Calculated properties

The neutral Al vacancy (V_Al) (site 2 of 2) in MnCo₅Al₄ (space group No. 123) (supercell of 40 atoms) was studied in r²SCAN+rVV10 (remark: doubtful), where its net spin moment of the cell equals 18.16 μB.
N at the O position (N_O) in LuAlB₂O₆ (space group No. 148) (1/24 substitution) was studied in DFT-PBEsol, where its net spin moment of the cell equals 1 μB and its largest spin moment on one atom equals 0.449 μB.
Re at the Ga position (Re_Ga) in InGaO₃ II (1/6 substitution) was studied in DFT (LDA) (remark: doubtful: the moment doesn't fit the electron count, so bands are partly filled on this k-mesh), where its net spin moment of the cell equals 3.408 μB and its largest spin moment on one atom equals 2.207 μB.
F substituting for O (next to 2 Hf and 1 Mn) in HfMnO4 (space group P2/c) (1 in 16) was studied in PBEsol+U (remark: not the ground state), where its net spin moment of the cell equals 13 μB and its largest spin moment on one atom equals 3.756 μB.
Within DFT-PBEsol, Ge at the N position (Ge_N) in La₄NS₃Cl₃ (space group No. 186) (1/4 substitution) is found to have a net spin moment of the cell of 1 μB and a largest spin moment on one atom of 0.318 μB.
Within DFT (LDA), Cr at the vanadium position (Cr_V) in A15 V₃Au (1/24 substitution) (remark: doubtful) is found to have a net spin moment of the cell of 1.029 μB.
Within CAM-B3LYP, In at the Sr position (In_Sr) in Sr₆GeO₈ (space group No. 225) (with 8.33% indium) (remark: doubtful) is found to have a net spin moment of the cell of 0.000 μB and a largest spin moment on one atom of 0.000 μB.
Y substituting for W in 2H-WTe2 (space group P63/mmc) (1 in 8) was studied in rVV10 (remark: doubtful), where its net spin moment of the cell equals 0.304 μB and its largest spin moment on one atom equals 0.059 μB.